An O atom (bonded to 2 In and 1 Ga at 1.98 to 2.12 Å) in indium gallium oxide (amorphous, 1 In per 5 Ga) (defect-free, quenched sample 7) was studied in LAK on r2SCAN geometries (remark: such values missed their lab check; a learned potential made the glass), where its nuclear quadrupole coupling constant C_Q of ¹⁷O equals 3.88 MHz.